monoclinic HSbS2 (space group C2/m, no. 12); r²SCAN+D3(BJ); formation energy: -0.29 eV per atom
tetragonal Ti4Pd (space group I4/mmm, no. 139); vdW-DF2 (remark: doubtful: it includes the strain energy of another functional's geometry); formation energy: -0.19 eV per atom
rhombohedral TiNb5Ge3 (space group R3, no. 146); r2SCAN; formation energy: -0.06 eV per atom
B2 CoFe (space group Pm-3m); PET-OMat-S (machine-learned potential); formation energy: -0.06 eV per atom
tetragonal FePt5Zn4 (space group P4/mmm, no. 123); PBEsol; formation energy: -0.48 eV per atom
triclinic CH8N4O4Te (space group P-1, no. 2); PBEsol+D3(BJ) (remark: doubtful: it includes the strain energy of another functional's geometry); formation energy: -0.57 eV per atom
rhombohedral Ba2BiBr (space group R-3m, no. 166); r2SCAN; formation energy: -1.76 eV per atom
tetragonal Na2Zn2BiAs (space group P-4m2, no. 115); r2SCAN; formation energy: -0.25 eV per atom
orthorhombic AgCuNiSn (space group Pmmm, no. 47); PET-OMat-S (machine-learned potential); formation energy: 0.01 eV per atom
In2Tl2Al3Sb7 (space group R3m); PET-OMat-S (machine-learned potential); formation energy: -0.03 eV per atom
orthorhombic ordered Ga0.5Al0.5As (space group Pmc21, no. 26); WC (remark: doubtful: it includes the strain energy of another functional's geometry); formation energy: -0.38 eV per atom
trigonal TiNbSe2Te2 (space group P3m1, no. 156); r²SCAN+rVV10; formation energy: -0.90 eV per atom
monoclinic La6AsP4Bi (space group C2/m, no. 12); HSE06 (remark: doubtful: it includes the strain energy of another functional's geometry); formation energy: -1.69 eV per atom
cubic HfPtCuIn (space group F-43m, no. 216); WC (remark: doubtful: it includes the strain energy of another functional's geometry); formation energy: -0.59 eV per atom
orthorhombic La3LuCu4Sn2 (space group Amm2, no. 38); PBEsol; formation energy: -0.42 eV per atom
tetragonal yttrium disulfide (space group P42/mnm, no. 136); SCAN (remark: doubtful: it includes the strain energy of another functional's geometry); formation energy: -1.56 eV per atom
triclinic La4Ga3FeO12 (space group P-1, no. 2); r²SCAN+rVV10; formation energy: -2.99 eV per atom
monoclinic Ge2PtSe2Te2 (space group C2/m, no. 12); PET-OMat-S (machine-learned potential) (remark: doubtful: it includes the strain energy of another functional's geometry); formation energy: -0.26 eV per atom
orthorhombic PtPdCdIn (space group Pmmm, no. 47); PBEsol; formation energy: -0.45 eV per atom
Au2In (space group C2/m); MACE-MPA-0 (machine-learned potential); formation energy: -0.12 eV per atom
TaCr2InB4 (space group Pmmm); r2SCAN; formation energy: -0.31 eV per atom
hexagonal NaSrSb (space group P63/mmc, no. 194); PBEsol; formation energy: -0.78 eV per atom
TaHf7 (space group I4/mmm); PET-MAD-S 1.6 (machine-learned potential) (remark: doubtful: the cells may differ in a second way, such as a distortion that only some of them made, so their differences needn't come from the stated change); formation energy: 0.17 eV per atom
trigonal TaSn4S8Se2 (space group P3m1, no. 156); OFR2 (remark: doubtful: it includes the strain energy of another functional's geometry); formation energy: -0.57 eV per atom